Simulation summary

TiSi2 (Cmcm, No. 63), S interstitial migration, via a kick-out step in which S replaces a lattice Si atom by PBEsol on rescaled r2SCAN geometries (remark: not checked against measurements; an unconverged hop may be higher) -> migration barrier for diffusion within the (010) plane (without zero-point energy) 0.96 eV, migration barrier for diffusion within the (010) plane (with zero-point energy from r2SCAN) 0.93 eV
W substituting for Ru at the coincidence interface of RuAl(110) with Ti-terminated TiN(111), one solute atom per 1.64 nm², with TiN strained 1.7% and -1.2% to fit a 13:21 surface-cell match at 11.3° rotation by DFT (PBEsol) (remark: the same calculation in r2SCAN missed its lab check; an idealized interface, with no sites tried inside the TiN; the conductor would break within itself first) -> Rice-Wang change in the work of separation per solute atom (negative if embrittling) (solute on the RuAl fracture surface) -1.03 eV
solid Fe(C5H4Me)2, molecular crystal, space group P21/c, 4 formula units per primitive cell by PBE0-D4//rev-vdW-DF2 (remark: the same calculation in rev-vdW-DF2 missed its lab check on differences between like compounds) -> sublimation enthalpy at 298 K 76.7 kJ/mol
a-In-Zn-O (cation ratio In:Zn = 1:3), O atom (neighbours Zn at 1.90 Å (which has 4 O), Zn at 2.01 Å (4 O), Zn at 2.02 Å (4 O), In at 2.08 Å (5 O); 2.39 Å from the defect) at an O vacancy (charge +2; the missing O was bonded to 2 In and 2 Zn; nearest metals Zn at 2.1 Å, Zn at 2.5 Å, In at 2.5 Å, Zn at 2.9 Å and In at 2.9 Å), 1 eV smearing, energy calibration from the experimental ZnO peak position by r2SCAN with a full core hole (remark: such values missed their lab check; a learned potential made the glass; includes a lasting rearrangement of the glass) -> onset of the O K-edge absorption (where the cross-section reaches 0.25 Mb) 531.88 eV, centroid of the O K-edge absorption (over 528 to 548 eV) 538.77 eV, peak energy of the O K-edge absorption (1st of 4 peaks) 533.2 eV, peak energy of the O K-edge absorption (2nd of 4 peaks) 534.7 eV, peak energy of the O K-edge absorption (3rd of 4 peaks) 538.0 eV, peak energy of the O K-edge absorption (4th of 4 peaks) 543.3 eV
initially clean GaN(10-10) after adsorption of 8.1 H atoms per nm², reaction H(g) → H(surface), periodic surface cell, 0.99 nm² in area by r2SCAN+rVV10 (remark: not checked against measurements) -> mean reaction energy (from zero up to this coverage) -3.32 eV
VN (P-6m2, No. 187), Na diffusion via vacancies, on the V sublattice, in a pair with one V vacancy by RPBE on r2SCAN geometries (remark: not checked against measurements; a structure wasn't relaxed in its final electronic state; activation energies built on it missed their lab check) -> migration barrier (within the (001) plane) 2.48 eV, upper bound on the migration barrier (in all three dimensions) 2.82 eV, top of the highest hop in which the guest moves (above the lowest guest-vacancy pair) 0.50 eV
diamond cubic Si (Fd-3m), Au on Si's site next to interstitial Fe, charge -1, spin 2, about Cs symmetry, nucleus: Si with 3 Si at 2.33 to 2.34 Å, 1 Au at 2.41 Å and 1 Fe at 2.88 Å, 2.88 Å from the atom with the most spin by PBEsol on HSE06 geometries (remark: the ground state is unsure; another electronic state than HSE06's; not a gapped ground state in this method) -> net spin on the atom (in its Voronoi cell) 0.077 electrons
Re (P6_3/mmc, No. 194), substitutional Fe atom by PBEsol on r2SCAN geometries (remark: not checked against measurements) -> solution energy (against bulk Fe) 0.18 eV
O interstitial near the amorphous HfO2/amorphous In3GaZn2O8 interface, layer: amorphous HfO2, distance from interface 1: 5.9 Å, bonded atoms: 2 Hf + 1 O (charge +2), 3 Hf (charge -2) by HSE06 hybrid DFT (remark: one site in one model; includes a wider rearrangement of the stack; the defect moves or rebonds away from this site; not converged with the cell's size; its depth differs with its charge; this method missed its lab check) -> effective correlation energy U (charge -1) -0.60 eV
amorphous indium gallium zinc oxide with an atomic ratio of In:Ga:Zn = 2:3:1, O atom (bonded to 2 In and 1 Ga; 3.02 Å from the defect) at interstitial H (charge -1; as H on metal; nearest metals Ga at 1.9 Å, In at 1.9 Å, Ga at 3.0 Å, Ga at 3.2 Å and Ga at 3.3 Å) by LAK on r2SCAN geometries (remark: such values missed their lab check; a learned potential made the glass; usually not the lowest form at this charge) -> quadrupole coupling C_Q of ¹⁷O 5.03 MHz
gaseous Cr(CO)4(PMe3), name: tetracarbonyl(trimethylphosphine)chromium by ωB97M-V without VV10//ωB97X-D3(BJ) (remark: not checked against measurements) -> mean static electronic polarizability 23.9 Å³
PbTiO3 with the perovskite structure, (110) epilayer with 0% strain along both in-plane directions, space group P1, referred to pseudocubic axes a ≤ b, monodomain, constant strain, 0 K by DFT (PBEsol) (remark: the same calculation in r2SCAN+rVV10 missed its lab check; the cell is polar, so this may be a frozen ferroelectric's response; r2SCAN+rVV10 missed a lab check of how strain shifts anatase's soft mode) -> polarization induced by 1 MV/cm (normal to the film, in the softer sense) 8.92 μC/cm², energy density stored at 1 MV/cm (normal to the film, in the softer sense) 4.63 J/cm³
a-Ga-Zn-O (cation ratio Ga:Zn = 1:2), Zn atom (bonded to 4 O; to 5 O without the defect; 3.34 Å from the defect) at interstitial H (charge -1; as H on metal; nearest metals Zn at 1.7 Å, Zn at 1.8 Å, Zn at 2.7 Å, Zn at 3.0 Å and Zn at 3.3 Å) by LAK on r2SCAN geometries (remark: such values missed their lab check; a learned potential made the glass; usually not the lowest form at this charge; includes a lasting rearrangement of the glass) -> quadrupole coupling C_Q of ⁶⁷Zn 19.3 MHz
p(2×1)-O/Mo(110) (0.5 ML, threefold hollow), Cl atom (bonded to Mo; one of 3 alike) of intact adsorbed MoOCl4, at a coverage of 0.89/nm² by RPBE ΔSCF on r2SCAN+rVV10 geometries (remark: not checked against measurements; partly dissociated, with a bond stretched by over 18%; at best metastable, as a reacted form is lower) -> core-level Cl 2p3/2 binding-energy shift (relative to Cl bonded to Mo in gaseous MoOCl4, after adding the adsorbate-free surface's work function) -3.06 eV
In-for-As substitution near the interface of HfO2 with In-terminated InAs(001), IF 1, upper cation-terminated (001) InAs face against HfO2, depth 8.2 Å in InAs, NN: 4 In by HISS (remark: one site in one model; one charge is only metastable; includes a wider rearrangement of the stack; not converged with the cell's size; the same calculation in HSE06 missed its lab check) -> transition level above valence band of InAs (+3/+2) -0.19 eV
Ge(100)-(2×1), with one SH and one H on each dimer, and every SH on the same side of the row, band of the S-H stretch of weakly hydrogen-bonded SH bonded to Ge (3 modes per cell), 1.3 nm² cell by r2SCAN+rVV10 -> mean length of the stretching bonds 1.348 Å, Cartesian force constant between the bond's two atoms (along the bond) 24.2 eV/Å², hydrogen-bond length from H to S 2.80 Å